DFT results

Within SevenNet-0 (machine-learned potential), TaNbO4 (Pmmm) (remark: without LO-TO splitting) is found to have a highest optical phonon frequency at Γ of 608 cm-1.